DFT results

We ran DFT-PBEsol on a tin atom occupying a bismuth lattice site (Sn_Bi) (site 2 of 2) in CsBi₂Br₇ (P1̄) (1 in every 8 substituted) and found that its net spin magnetisation per cell is 1 μ_B and its maximum local spin moment is 0.228 μ_B.

When a neutral missing gallium atom (V_Ga) (site 1 of 3) in Ga₃Al₃P₄As₂ (P3m1) (48 atoms/cell) is calculated with TASK (remark: doubtful: the moment doesn't fit the electron count, so bands are partly filled on this k-mesh), the net spin magnetisation per cell is 1.222 μ_B and the maximum local spin moment is 0.327 μ_B.

We ran DFT-HSE06 on a neutral Cl vacancy (site 2 of 2) in Cs2IrFCl5 (I4mm) (36-atom cell) and found that its net spin magnetisation per cell is 3 μ_B and its maximum local spin moment is 0.589 μ_B.

We ran DFT-r2SCAN on a neutral missing indium atom (V_In) (site 1 of 2) in Sc₃In₃Ga₂N₈ (C2/m) (48 atoms/cell) and found that its net spin magnetisation per cell is 3 μ_B and its maximum local spin moment is 0.502 μ_B.

When a neutral missing tantalum atom (V_Ta) in Ta₄Co₅Sb₅ (I4̄) (28 atoms/cell) is calculated with LAK, the net spin magnetisation per cell is 3 μ_B and the maximum local spin moment is 1.224 μ_B.

When a zirconium atom occupying a scandium lattice site (Zr_Sc) (site 3 of 3) in Sc₃In₂Al₃N₈ (R3m) (16.7% Zr substitution) is calculated with r2SCAN+D3(BJ) (remark: doubtful), the net spin magnetisation per cell is 0.258 μ_B and the maximum local spin moment is 0.078 μ_B.

We ran DFT-r2SCAN on a vanadium atom occupying an aluminum lattice site in D03 Cu₃Al (1 in every 8 substituted) (remark: doubtful) and found that its net spin magnetisation per cell is 3.093 μ_B.

When a neutral missing manganese atom (V_Mn) (next to 4 Fe and 8 Ni) in Mn₂Fe₃Ni₃ (P4mm) (32 atoms/cell) is calculated with DFT-PBEsol (remark: doubtful: a reported test of magnetic order or of stability may not show what is said of it), the net spin magnetisation per cell is 2.598 μ_B and the maximum local spin moment is 2.764 μ_B.